Crystal  Symmetry  Case  Functional  Ionisation energy [eV]
KAg2PSe4  I-42m  (100) surface, 13.7 Å film  HSE06  5.21
HgSe2Zn  -  (100)-oriented film, film thickness ca. 11 Å, Miller–Bravais indices {10-10} in the hexagonal parent, S substitution at the outermost Se positions  PBEsol  5.68
dilead trioxide  -  (001)-oriented film, thickness: approx. 9 Å  HSE06  5.65
sodium aluminum iodide(100) surface  No. 82  film 14.3 angstroms in thickness  r²SCAN  6.78